Simulation summary

AM05 predicts that Ti3Zn2Ga [P4/mmm] (-1.5% biaxial strain in the (001) plane) has a volume of 14.7 Å³/atom.

hybrid DFT (HSE06) predicts that Ba<sub>3</sub>In<sub>2</sub>O<sub>5</sub>Se [#123] has a lowest optical phonon at the zone centre (negative if imaginary) of 45.04 cm⁻¹.

r2SCAN+D4 gives Sr<sub>2</sub>SI<sub>2</sub> [#164] a formation energy of -2.27 eV/atom.

DFT (PBEsol) predicts that YGe<sub>2</sub> [#191] (in the unit cell of YSi<sub>2</sub>) has a lowest optical phonon at the zone centre (negative if imaginary) of -74.71 cm⁻¹.

MACE-MPA-0 (machine-learned potential) predicts that CuAlSnS<sub>4</sub> [#82] has a bulk modulus of 38 GPa.

hybrid DFT (HSE06) gives Ga<sub>3</sub>Al<sub>2</sub>P<sub>2</sub>Sb<sub>3</sub> [#160] a volume of 25.4 Å³/atom.

DFT (r2SCAN) gives PbZn<sub>3</sub>Se<sub>3</sub>Te [#160] (in the unit cell of CdZn<sub>3</sub>Se<sub>3</sub>Te) (remark: without LO-TO splitting) a highest zone-center phonon frequency of 249 cm-1.

optB88-vdW gives Co<sub>3</sub>Ge<sub>2</sub> [#166] (remark: doubtful: it includes the strain energy of another functional's geometry) a formation energy of -0.13 eV/atom.

DFT (LDA) predicts that Ca<sub>4</sub>Cd [#87] has a density of states within about 0.2 eV of the Fermi level of 1.081 states/eV per atom, a shear modulus (Hill average) of 10.48 GPa, a Young's modulus (Hill average) of 27.23 GPa, an elastic constant C11 of 32.89 GPa, an elastic constant C12 of 18.01 GPa and an elastic constant C13 of 15.70 GPa.

DFT (PBEsol) predicts that ZnCd3O8 [R-3] (remark: doubtful) has a mean electron effective mass of 1.45 m_e.

PET-OMAD-S (machine-learned potential) predicts that Cu<sub>3</sub>BiSe<sub>4</sub> [#12] has a volume of 19.7 Å³/atom.

AK13 predicts that BeCd<sub>3</sub>S<sub>2</sub>Te<sub>2</sub> [#160] has a hole mass (harmonic mean over directions) of 0.476 m_e.